1. Cu(111) (clean) vs. a-HfO2 (6.7 OH nm⁻²), initial uptake of HfI4 with no inhibitor, 10 Pa precursor partial pressure: transition-state theory on rev-vdW-DF2//r²SCAN+rVV10 (no better than guessing on published processes) (remark: this method missed its lab check on sticking probabilities; first steps on ideal surfaces, not a film's selectivity; one patch of a glass that a learned potential made; this approach missed its lab check on selectivity; uptake on Cu(111) may be too high; uptake on HfO2 may be too high) log10 of the uptake rate on Cu(111) over that on HfO2 (150 °C) 0.0, log10 of the uptake rate on Cu(111) over that on HfO2 (250 °C) 0.0, log10 of the uptake rate on Cu(111) over that on HfO2 (350 °C) -0.9